First-principles data

PtGaS (#4) by r2SCAN -> dE_g/dP 6.2 meV/GPa, calculated slope of E<sub>g</sub> versus the natural logarithm of volume -0.78 eV, calculated dE_g^dir/d ln V -0.14 eV, bulk modulus 127 GPa
Ta<sub>3</sub>Ru<sub>5</sub> (#65) by r2SCAN -> N_5d(E<sub>F</sub>) of Ta in states/(eV·Ta atom) 0.29, N_4d(E<sub>F</sub>) of Ru in states/(eV·Ru atom) 0.60
C<sub>12</sub>H<sub>10</sub>Br<sub>4</sub> (#2) by r2SCAN+rVV10 -> stiffness matrix element C<sub>11</sub> 24.9 GPa, stiffness matrix element C<sub>12</sub> 6.1 GPa, stiffness matrix element C<sub>13</sub> 4.4 GPa, stiffness matrix element C<sub>22</sub> 21.7 GPa, stiffness matrix element C<sub>23</sub> 9.4 GPa, stiffness matrix element C<sub>33</sub> 19.0 GPa
ScPd6Zn (P4/mmm) by r2SCAN -> density of states at the Fermi level 0.77 per eV per atom